Computed values

Formula  Symmetry  Theory  Remark  Highest optical phonon frequency at Γ [cm⁻¹]
AuZn2Pb  P4/mmm  GGA-PBEsol  without LO-TO splitting  141
Ir2Tl5  C2/c  GGA-PBEsol  without LO-TO splitting  161
Ag$_{5}$Al$_{2}$  I4/mmm  GGA-PBEsol  without LO-TO splitting  238
V$_{2}$Mo  P6$_{3}$/mmc  SevenNet-0 (machine-learned potential)  without LO-TO splitting  304
MnFe$_{7}$  Im$\bar{3}$m  HSE  doubtful; without LO-TO splitting  295
SrCaAu$_{2}$Al$_{2}$  P$\bar{3}$m1  PET-OMat-S (machine-learned potential)  without LO-TO splitting  255
Bi$_{2}$O$_{5}$  C2/c  MACE-MPA-0 (machine-learned potential)  without LO-TO splitting  593
YPt$_{2}$Ni  P4/mmm  PET-OMat-S (machine-learned potential)  without LO-TO splitting  207
Zr3Nb3Ir2  Pmm2  HSE  without LO-TO splitting  280
ScRhH$_{6}$  R$\bar{3}$m  GGA-PBEsol  without LO-TO splitting  1995
SrScNi$_{2}$Ga$_{2}$  P$\bar{3}$m1  SevenNet-l3i5 (machine-learned potential)  without LO-TO splitting  220
C$_{3}$H$_{6}$Cl$_{6}$Si$_{3}$  P$\bar{1}$  PET-OMat-S+D3(BJ) (machine-learned potential)  without LO-TO splitting  3041